First-principles data

Crystal & Symmetry & Case & Method & Remark & Result \\
\hline
BaMgLaBiO5 & Imm2 & - & MACE-MPA-0 (machine-learned potential) & - & V/N 16 Å^3/atom \\
Ba$_{2}$Zr$_{3}$O$_{8}$ & #12 & - & rigid-ion Morse (force field) & - & bulk elastic modulus 93 GPa \\
NbMo6 & R-3 & - & r2SCAN meta-GGA & - & unit-cell parameter a 11.86 angstrom; lattice constant c 2.748 angstrom; crystal density 9.959 g/cm3; average nearest-neighbor distance ⟨d$_{NN}$⟩ 2.720 angstrom; avg. distance from Nb to its 8 NNs 2.759 angstrom \\
In$_{3}$Ga$_{3}$P$_{2}$As$_{4}$ & #156 & neutral indium-site vacancy (next to 1 As and 3 P), 48-site supercell, all Δμ = 0 relative to the elemental phases & DFT-LDA & doubtful: it includes the strain energy of another functional's geometry & formation enthalpy 4.0 eV \\
PbCd$_{3}$S$_{4}$ & #8 & - & HSE06 hybrid DFT & - & V/N 26 Å^3/atom \\
In$_{4}$NPAs$_{2}$ & #111 & neutral indium-site vacancy, 32-site supercell & r2SCAN meta-GGA & - & greatest distance moved by any host atom 0.672 angstrom \\
La$_{2}$Rh$_{2}$Zn (001) & #15 & 7.7 Å thick film & HISS & - & calculated bandgap energy 0.0 eV \\
Ge$_{3}$Si$_{6}$C & #44 & neutral silicon on the germanium site (site 1 of 3), 50-site supercell & BEEF-vdW & - & N(E) within ~0.4 eV of E$_{F}$ 0.060 states/eV per atom \\